Calculated properties

Rb₂Pb₂BiSb [P3m1] | r2SCAN+rVV10 shifted to the HSE06 gap | static index of refraction (electronic only) 3.66 | high-frequency dielectric constant ε∞ 13.4 | optical constant n at 589 nm 3.65 | double refraction at long wavelengths 0.679 | birefringence at a wavelength of 589 nm 1.183 | direct absorption edge (α = 1 μm⁻¹) 0.68 eV
K₂GeS₆O₂₁ [P3̄] | r2SCAN | me* (∥ ab) 2.3 mₑ | electron m* (∥ c) 6.5 mₑ
Ce₂Re₃Si₅ [P4/mnc] | r2SCAN | largest sphere-integrated spin magnetic moment 0.47 Bohr magnetons | average spin splitting in the highest 1 eV of occupied states 0.008 eV | avg. spin splitting (CBM to CBM + 1 eV) 0.004 eV | maximum current spin polarization 0.0 % | energy change from the most favourable altermagnetic order to the most favourable competing order 0.7 meV per magnetic atom
C₂H₃AgN₆O₂ [P2₁/c] | r2SCAN+rVV10 shifted to the HSE06 gap | direct absorption edge (α = 1 μm⁻¹) 3.90 eV | theoretical offset of the absorption onset above the band gap 0.10 eV | direct absorption edge (α = 10 μm⁻¹) 4.04 eV | 589 nm absorption coefficient due to k-conserving transitions 0.00 per μm | ideal solar cell efficiency for a 0.5 μm thick absorber with direct absorption only 0.1 %